formula	case	theory	remark	result
amorphous HfO$_2$ surface bearing 6.7 OH groups per nm²	reaction O-H* + MoOCl4 → O-MoOCl3* + HCl, lateral cell area: 1.19 nm²	r²SCAN+rVV10	one patch of a glass that a learned potential made	length of the new Mo-O bond in the product 1.79 Å
model SiOCH: methylated a-SiO$_2$, 2.8 Si-CH$_3$ nm⁻², 1.4 OH nm⁻²	reaction O-H* + Ir(MeCp)(chd) → O-Ir(chd)* + MeCpH (Ir(MeCp)(chd) = (1,3-cyclohexadiene)(methylcyclopentadienyl)iridium), lateral cell area: 1.45 nm²	r²SCAN+rVV10	not checked against measurements; one patch of a glass that a learned potential made; the slab may have a lower form	reaction energy (from the separated reactants to the adsorbed products) 0.02 eV; reaction energy (from the separated reactants to the separated products) 1.38 eV; reaction energy (from the separated reactants to the separated products, with the surface annealed) 1.20 eV; desorption energy of the gaseous product 1.37 eV
pristine W(110)	W(CO)6 adsorbed on a full inhibitor layer of butanethiol (bound by BuSH → C4H9S* + ½ H2; 6.1 per nm²), lateral cell area: 1.48 nm²	r²SCAN+rVV10	not checked against measurements	molecular adsorption energy (negative if bound) -0.33 eV
Si(100)-(2×1):NH$_2$,H (one pair per dimer, NH$_2$ confined to one side of the dimer row)	bis(ethylcyclopentadienyl)ruthenium adsorbed on a full inhibitor layer of butanethiol (bound by BuSH + NH2* → C4H9S* + NH3; 3.4 per nm²), lateral cell area: 1.18 nm²	r²SCAN+rVV10	-	shortest distance from the molecule's H to an inhibitor's H 2.29 Å; height of the precursor's Ru above the undisturbed layer's top heavy atom 2.6 Å
pristine Ru(10-10)	reaction MoOCl4 → MoCl4* + O*, lateral cell area: 0.92 nm²	r²SCAN+rVV10	this method missed its lab check on barriers; a higher saddle may lie on the way; r2SCAN+rVV10's magnetism here may be an artefact	transition-state energy (relative to the separated reactants) -5.82 eV
pristine Mo(110)	reaction MoF6 → MoF4* + F* + F* at a full inhibitor layer of aniline (bound by aniline → C6H6N* + ½ H2; 2.6 per nm²), A = 1.54 nm², P = 10 Pa	transition-state theory on r²SCAN+rVV10	not checked against measurements; each molecule is taken to wait as the bound ion; the adsorbed precursor is ionized, so this holds only at about one per cell; the inhibitors move aside, over an unknown barrier; with estimated vibrations	Arrhenius activation energy of the reaction from the adsorbed state (400 °C) 0.85 eV; log10 of the prefactor of the reaction from the adsorbed state in s⁻¹ (400 °C) 12.3; log10 of the rate constant of the reaction from the adsorbed state in s⁻¹ (400 °C) 6.0; log10 of the forward rate per site in s⁻¹, ignoring the reverse reaction (400 °C) 4.1
pristine TiN(100)	reaction Ir(acac)3 → IrC5H7O2* + C5H7O2* + C5H7O2* (in which further bonds part too; Ir(acac)3 = tris(acetylacetonato)iridium), A = 1.78 nm², P = 10 Pa	transition-state theory on optB88-vdW//r²SCAN+rVV10	r2SCAN+rVV10 missed its lab check on sticking probabilities; a structure isn't fully relaxed; other bonds change too; the adsorbed molecule has a nearly broken bond	log10 of the net rate per site in s⁻¹, ignoring competing reactions (150 °C) 4.1; log10 of the net rate per site in s⁻¹, ignoring competing reactions (250 °C) 4.0; log10 of the net rate per site in s⁻¹, ignoring competing reactions (350 °C) 4.0; log10 of the net rate per site in s⁻¹, ignoring competing reactions (450 °C) 3.9
pristine Cu(111)	HfCl4 adsorbed on a full inhibitor layer of pinacolborane (bound by HBpin → BC6H12O2* + ½ H2; 2.7 per nm²), less one molecule per cell,, A = 1.48 nm², P = 10 Pa	transition-state theory on r²SCAN+rVV10	not checked against measurements; the inhibitors move aside, over an unknown barrier; with estimated vibrations	log10 of the equilibrium fractional coverage by the intact molecule, ignoring reactions (250 °C) 0.0
pristine Co(0001)	reaction [C4H9O3P]H* + MoCl5 → [C4H9O3P]MoCl4* + HCl at a full inhibitor layer of butylphosphonic acid (bound by BuPO3H2 → PC4H10O3* + ½ H2; 5.4 per nm²), less one molecule per cell,, A = 1.47 nm², P = 10 Pa	transition-state theory on optB88-vdW//r²SCAN+rVV10	not checked against measurements; an upper limit; each molecule is taken to wait as the bound ion; from a constrained structure, not a true saddle; the top may be a constrained point on the way into the layer; with estimated vibrations	log10 of the reaction probability per collision (400 °C) -6.8
Si$_{0.5}$Ge$_{0.5}$(100) terminated with OH on the Si atom and H on the Ge atom of every dimer, on alternate sides of the row	reaction MoCl5 → MoCl4* + Cl* (opening one of the surface's Si-Ge bonds), lateral cell area: 1.22 nm²	r²SCAN+rVV10	not checked against measurements; one random arrangement of the alloy	reaction energy (from the separated reactants to the adsorbed products, with the surface annealed) -1.99 eV
amorphous Si$_3$N$_4$ with surface densities of 4.3 NH$_2$ and 4.3 NH per nm²	reaction N-H* + Ru(acac)2(CO)2 → N-Ru(acac)(CO)2* + Hacac (Ru(acac)2(CO)2 = bis(acetylacetonato)dicarbonylruthenium), lateral cell area: 2.33 nm²	HSE06-D3(BJ)//r²SCAN+rVV10	not checked against measurements; its edge-sharing tetrahedra may be unusually reactive; one patch of a glass that a learned potential made; the slab has a lower form	reaction energy (from the separated reactants to the adsorbed products) -0.16 eV; reaction energy (from the separated reactants to the separated products) 0.88 eV; desorption energy of the gaseous product 1.04 eV
amorphous MoO3 with 4.1 OH per nm² (a model of molybdenum's native oxide)	reaction O-H* + Ru(tmm)(CO)3 → O-Ru(CO)3(tmm·H)* (Ru(tmm)(CO)3 = tricarbonyl(trimethylenemethane)ruthenium) at a full inhibitor layer of pyridine (bound by pyridine → C5H4N* + H*; 2.0 per nm²), less one molecule per cell,, 1.46 nm² cell	r²SCAN+rVV10	not checked against measurements; a structure isn't fully relaxed; from a constrained structure, not a true saddle; one patch of a glass that a learned potential made	transition-state energy (relative to the separated reactants) -0.04 eV; activation barrier (from the adsorbed state) 0.76 eV; shift of the transition-state energy by the inhibitor (inhibited less uninhibited surface, each at its best site) -0.09 eV
bare TiC(100)	reaction [C4H9S]* + Hf(NMe2)4 → NMe2* + [C4H9S]Hf(NMe2)3 (Hf(NMe2)4 = tetrakis(dimethylamido)hafnium) at a full inhibitor layer of butanethiol (bound by BuSH → C4H9S* + H*; 2.5 per nm²), less one molecule per cell,, 1.21 nm² cell, gas at 10 Pa	transition-state theory on r²SCAN+rVV10	not checked against measurements; the separated products may be too high; with estimated vibrations	Arrhenius activation energy of desorption of the gaseous product (250 °C) 1.81 eV; log10 of the prefactor of desorption of the gaseous product in s⁻¹ (250 °C) 21.8; log10 of the rate constant of desorption of the gaseous product in s⁻¹ (250 °C) 4.4
amorphous WO3 with 4.1 OH per nm² (a model of tungsten's native oxide)	reaction O-H* + Ru(EtCp)(dmpd) → O-Ru(EtCp)* + Hdmpd (Ru(EtCp)(dmpd) = (2,4-dimethylpentadienyl)(ethylcyclopentadienyl)ruthenium), 1.46 nm² cell, gas at 10 Pa	transition-state theory on HSE06-D3(BJ)//r²SCAN+rVV10	r2SCAN+rVV10 missed its lab check on sticking probabilities; a lower path may exist; one patch of a glass that a learned potential made; the saddle may be that of another motion	Arrhenius activation energy of the reaction from the adsorbed state (250 °C) 0.27 eV; log10 of the rate constant of the reaction from the adsorbed state in s⁻¹ (250 °C) 10.3; log10 of the reverse rate constant in s⁻¹ (250 °C) 10.7; log10 of the reaction probability per collision (250 °C) -0.1
hydroxylated wurtzite ZnO(0001) (5.6 bridging OH/nm²)	MoO2Cl2 adsorbed on a full inhibitor layer of (dimethylamino)trimethylsilane (bound by SiMe3(NMe2) + H* → SiC3H9* + C2H7N; 2.8 per nm²), less one molecule per cell,, lateral cell area: 1.44 nm²	HSE06-D3(BJ)//r²SCAN+rVV10	not checked against measurements; includes a rearrangement of the surface; the polar slab has an unscreened field	molecular adsorption energy (negative if bound) -2.56 eV
pristine cubic TaN(100), distorted	reaction [C6H5N]H* + Hf(NMe2)4 → [C6H5N]Hf(NMe2)3* + HNMe2 (Hf(NMe2)4 = tetrakis(dimethylamido)hafnium) at a full inhibitor layer of aniline (bound by aniline → C6H6N* + ½ H2; 3.9 per nm²), A = 1.54 nm², P = 10 Pa	transition-state theory on rev-vdW-DF2//r²SCAN+rVV10	not checked against measurements; from a constrained structure, not a true saddle; its electronic state is in doubt; the final products' energy is unknown; the ideal slab's distortion is peculiar to this cell; with estimated vibrations	log10 of the net rate per site in s⁻¹, ignoring competing reactions (150 °C) -55.6; log10 of the net rate per site in s⁻¹, ignoring competing reactions (250 °C) -46.7; log10 of the net rate per site in s⁻¹, ignoring competing reactions (350 °C) -40.5
product state of O-H* + CoCp2 → O-Co(C$_5$H$_5$)* + CpH on a-Al$_2$O$_3$ at 7.2 OH nm⁻²	reaction Co(C5H5)* + H2 → CoH* + CpH, lateral cell area: 1.11 nm²	optB88-vdW//r²SCAN+rVV10	not checked against measurements; its electronic state is in doubt; one patch of a glass that a learned potential made; the precursor's own reaction is doubtful; the reference surface isn't in its lowest form; the reference surface relaxed to a lower form; the slab has a lower form; the surface rearranged as it relaxed	reaction energy (from the separated reactants to the adsorbed products) 0.10 eV; reaction energy (from the separated reactants to the separated products) 1.20 eV; desorption energy of the gaseous product 1.10 eV
native cobalt oxide, modelled as wurtzite CoO(0001) with 5.7 bridging OH/nm²	reaction Ru(tmm)(CO)3 → C7H5O3Ru* + H* (by C-H scission, and then H2O leaves to the gas; Ru(tmm)(CO)3 = tricarbonyl(trimethylenemethane)ruthenium) at a full inhibitor layer of ethanol (bound by EtOH + OH* → C2H5O* + H2O; 5.7 per nm²), less one molecule per cell,, lateral cell area: 1.40 nm²	optB88-vdW//r²SCAN+rVV10	not checked against measurements; other bonds change too; the inhibitors move aside, over an unknown barrier; this method nearly closes the oxide's gap	reaction energy (from the separated reactants to the adsorbed products) 0.82 eV; reaction energy (from the separated reactants to the separated products) 2.12 eV